First-principles data

[r2SCAN+rVV10] tetragonal Ba6Hf5S16 (I4/mmm): density = 5.42 g/cm³, energy above competing phases = 17 meV/atom, cohesive energy = 5.73 eV/atom
[r2SCAN+rVV10] tetragonal ordered Mg0.2Cd0.8S (I-4m2): density = 4.30 g/cm³, energy above competing phases = 14 meV/atom, cohesive energy = 3.21 eV/atom
[r2SCAN] hexagonal Co6Si2B (P-62m): density = 7.73 g/cm³, energy above competing phases = 44 meV/atom, cohesive energy = 5.11 eV/atom, states at Fermi level = 0.49 per eV per atom
[r2SCAN+rVV10] rhombohedral ordered MgSe0.75S0.25 (R3m): density = 3.03 g/cm³, energy above competing phases = 39 meV/atom, cohesive energy = 3.80 eV/atom
[r2SCAN+rVV10] monoclinic Cu2B2SeS3 (C2): density = 4.61 g/cm³, energy above competing phases = 17 meV/atom, cohesive energy = 4.49 eV/atom
[r2SCAN] spinel Co2TiO4 (Fd-3m): density = 5.14 g/cm³, energy above competing phases = 50 meV/atom, cohesive energy = 5.70 eV/atom; vs experiment: density 5.1 g/cm³
[r2SCANh] VIn17Al18P36 (Pm): density = 3.66 g/cm³, energy above competing phases = 32 meV/atom
[r2SCAN] monoclinic Cu2Mg11O13 (C2/m): density = 4.13 g/cm³, cohesive energy = 5.06 eV/atom
[vdW-DF-cx] rhombohedral Pd3Te4 (R-3m): density = 8.58 g/cm³, energy above competing phases = 27 meV/atom, states at Fermi level = 0.40 per eV per atom
[r2SCAN] CaPdIn (P-62m): density = 6.42 g/cm³, energy above competing phases = 23 meV/atom, cohesive energy = 3.61 eV/atom, states at Fermi level = 0.59 per eV per atom
[r2SCAN] orthorhombic Ho2PdO4 (Cmce): density = 9.19 g/cm³, energy above competing phases = 10 meV/atom
[r2SCAN] hexagonal Pt3Sn2 (P63/mmc): density = 14.07 g/cm³, energy above competing phases = 111 meV/atom, cohesive energy = 5.12 eV/atom, states at Fermi level = 0.52 per eV per atom
[r2SCAN] orthorhombic Pd4SiAs (Pnma): density = 9.83 g/cm³, energy above competing phases = -6 meV/atom, cohesive energy = 4.55 eV/atom, states at Fermi level = 0.36 per eV per atom
[PBEsol] cubic Sr4Ir6O19 (I23): density = 7.59 g/cm³, energy above competing phases = -31 meV/atom, states at Fermi level = 0.53 per eV per atom
[r2SCAN] hexagonal LaTiGe3 (P63/mmc): density = 6.58 g/cm³, energy above competing phases = -55 meV/atom, cohesive energy = 4.83 eV/atom, states at Fermi level = 0.25 per eV per atom
[r2SCAN] cubic W7Mo24Ge (Fm-3m): density = 12.14 g/cm³, energy above competing phases = 20 meV/atom, cohesive energy = 6.09 eV/atom, states at Fermi level = 0.45 per eV per atom
[r2SCAN+rVV10] zircon-type LuVO4 (I41/amd): density = 6.35 g/cm³, cohesive energy = 6.78 eV/atom; vs experiment: density 6.23 g/cm³ (zircon type)
[rev-vdW-DF2] rhombohedral Bi2SeS2 (R-3m): density = 6.85 g/cm³, energy above competing phases = 35 meV/atom
[r2SCAN] tetragonal NiPt4 (I4/m): density = 19.16 g/cm³, energy above competing phases = 34 meV/atom, cohesive energy = 5.53 eV/atom, states at Fermi level = 1.19 per eV per atom
[r2SCAN] cubic TiTc2Sb (Fm-3m): density = 9.71 g/cm³, energy above competing phases = -57 meV/atom, cohesive energy = 5.34 eV/atom, states at Fermi level = 0.50 per eV per atom
[r2SCAN+rVV10] La2CuTe4 (P21): density = 6.68 g/cm³, energy above competing phases = 38 meV/atom, cohesive energy = 4.57 eV/atom, states at Fermi level = 0.07 per eV per atom; vs experiment: Cu0.5LaTe2 (alloy, orthorhombic, Pbcm): density 6.84 g/cm³ (X-ray density)
[r2SCAN] MgB4 (Pnma): density = 2.53 g/cm³, energy above competing phases = -7 meV/atom, cohesive energy = 5.47 eV/atom; vs experiment: density 2.495 g/cm³ (pycnometry)
[r2SCAN] rhombohedral In2(CN2)3 (R-3c): density = 3.75 g/cm³, energy above competing phases = -2 meV/atom, cohesive energy = 5.17 eV/atom
[r2SCAN] Cu2Cd3P10 (R3m): density = 4.43 g/cm³, energy above competing phases = 1 meV/atom, cohesive energy = 3.18 eV/atom